Q: What does B3LYP-D4/C-PCM give for the third transition state in the aqueous cleavage of the Si-Si bond of SiF3-Si(SiH3)2GeH3 (a cluster model of SiGe) by HF2⁻ (3 further explicit waters, etchant at 1 mol/L, associative path; at this point: Si-Si breaks)?
A: The Si-Si distance (bond to the leaving group) is 3.322 Å and the magnitude of the imaginary frequency is 37 cm-1.

Task: estimate the B3LYP-D4/C-PCM result for the transition state in the aqueous cleavage of the Si-Si bond of SiH(OH)2-SiH3 (a cluster model of silicon) by water (helped by H3PO4) (3 further explicit waters, etchant at 1 mol/L, direct path with no adduct; at this point: Si-O forms, Si-Si breaks and 2 H transfers).
Answer: Si-Si distance (bond to the leaving group) 3.104 Å, magnitude of the imaginary frequency 131 cm-1, Si-O distance (forming bond) 1.691 Å and angle between the forming bond and the bond to the leaving group 176 degrees

Q: What does B3LYP-D4/C-PCM give for the second transition state in the aqueous oxidation of the Si-Si bond of Si(OH)2-Si on an edge of a ten-atom cage cut from silicon and capped with H, as on a (100) face (a cluster model of silicon) by H2O2 with HF (3 further explicit waters, etchant at 1 mol/L, its parts already together, multistep oxidation; at this point: Si-O forms, Si-Si breaks, O-O breaks and 2 H transfers)?
A: The Si-Si distance (bond to the leaving group) is 2.503 Å and the magnitude of the imaginary frequency is 337 cm-1.

Task: estimate the B3LYP-D4/C-PCM result for the first intermediate in the aqueous cleavage of the Si-Si bond of Si(SiH3)2F-SiH3 (a cluster model of silicon) by F⁻ with NH4⁺ (3 further explicit waters, etchant at 1 mol/L, its parts already together, associative path; at this point: adduct).
Answer: Si-Si distance (bond to the leaving group) 2.342 Å